DFT results

PBEsol gives a vanadium-for-Mo substitution in majindeite (Mo$_{3}$Mg$_{2}$O$_{8}$) (1 out of 6) (remark: doubtful: the cells may differ in a second way, such as a distortion that only some of them made, so their differences needn't come from the stated change) a density of states within about 0.4 eV of the Fermi energy of 0.231 states/eV per atom. r2SCAN gives a neutral Pt vacancy (site 2 of 4) in Hf2Pt9Bi (P4/mmm) (24-atom cell) a density of states within about 0.4 eV of the Fermi energy of 0.415 states/eV per atom. PBEsol gives Sn2Cd2PbSeTe4 (Cmmm) a density of states within about 0.4 eV of the Fermi energy of 0.180 states/eV per atom. HSE06 predicts that a neutral Mo vacancy (next to 4 Mo and 4 Ta) in Mo$_{3}$Ta (P4/mmm) (calculated in a cell of 32 atoms) has a density of states within about 0.4 eV of the Fermi energy of 0.503 states/eV per atom. GFN1-xTB (tight binding) predicts that Ti$_{2}$Se$_{3}$ (R-3) (remark: doubtful: it relaxed to a cell whose proportions differ from the given one's by over 8%) has a density of states within about 0.4 eV of the Fermi energy of 2.769 states/eV per atom. HISS predicts that Al substituting for Si in LaAg2Si2 (I4/mmm) (1 in 10) has a density of states within about 0.4 eV of the Fermi energy of 0.226 states/eV per atom. r2SCAN predicts that a Pt-for-In substitution in L12 InAg$_{3}$ (1 out of 8) has a density of states within about 0.4 eV of the Fermi energy of 0.284 states/eV per atom. PBEsol gives a neutral Ca vacancy in Ir$_{2}$CaSi (I4$_{1}$/amd) (calculated in a cell of 32 atoms) a density of states within about 0.4 eV of the Fermi energy of 0.479 states/eV per atom. LDA predicts that Cu$_{2}$SrO$_{3}$ (Cmmm) has a density of states within about 0.4 eV of the Fermi energy of 0.302 states/eV per atom. r2SCAN predicts that GaMg$_{2}$Ca$_{3}$ (C2/m) has a density of states within about 0.4 eV of the Fermi energy of 0.652 states/eV per atom. PBEsol gives a F-for-O substitution in AuY$_{2}$P$_{2}$O (C2/m) (1 out of 6) a density of states within about 0.4 eV of the Fermi energy of 0.159 states/eV per atom. HSE03 gives an As-for-P substitution in V$_{2}$BaP$_{2}$ (I4/mmm) (1 out of 10) a density of states within about 0.4 eV of the Fermi energy of 0.532 states/eV per atom. PBEsol predicts that a neutral Sr vacancy in SrLaGe4 (I-4m2) (30-atom cell) has a density of states within about 0.4 eV of the Fermi energy of 0.369 states/eV per atom. PBEsol gives Pd$_{4}$Ca$_{4}$As$_{3}$P (Fmm2) a density of states within about 0.4 eV of the Fermi energy of 0.447 states/eV per atom and a formation energy referenced to the P-6m2 phases of CaPdAs and CaPdP of 0.896 meV per atom. vdW-DF3-opt1 predicts that LaBa$_{3}$S$_{4}$ (P2/c) has a density of states within about 0.4 eV of the Fermi energy of 0.299 states/eV per atom. PBEsol predicts that P substituting for O in Zr6NO (P-31c) (1 in 4) has a density of states within about 0.4 eV of the Fermi energy of 0.726 states/eV per atom. PBEsol gives a neutral Pt self-interstitial in Al$_{4}$GaPt (Fddd) (calculated in a cell of 24 atoms) a density of states within about 0.4 eV of the Fermi energy of 0.216 states/eV per atom. SOGGA predicts that a neutral Ir vacancy in Ba2IrAgC (P4/mmm) (30-atom cell) has a density of states within about 0.4 eV of the Fermi energy of 0.520 states/eV per atom. HISS predicts that a neutral Ge-on-Sn antisite (site 3 of 5) in Si$_{6}$GeSn$_{5}$ (Cm) (calculated in a cell of 36 atoms) has a density of states within about 0.4 eV of the Fermi energy of 0.038 states/eV per atom. HSE06 gives an In-for-Nb substitution (6-fold site) in Nb$_{3}$B$_{2}$ (P4/mbm) (1 out of 18) a density of states within about 0.4 eV of the Fermi energy of 0.276 states/eV per atom. WC gives L12 Rh$_{3}$Ta a density of states within about 0.4 eV of the Fermi energy of 0.627 states/eV per atom. mBEEF gives BaTeSe2 (P4mm) (remark: doubtful: the k-mesh, or the interpolation on it, may be too coarse) a density of states within about 0.4 eV of the Fermi energy of 0.113 states/eV per atom. r2SCAN gives a neutral As self-interstitial in AlGa$_{3}$N$_{3}$As (Pm) (calculated in a cell of 32 atoms) a density of states within about 0.4 eV of the Fermi energy of 0.104 states/eV per atom. HSE06 predicts that Zr$_{5}$GeSb$_{3}$ (P6$_{3}$/mcm) has a density of states within about 0.4 eV of the Fermi energy of 0.376 states/eV per atom.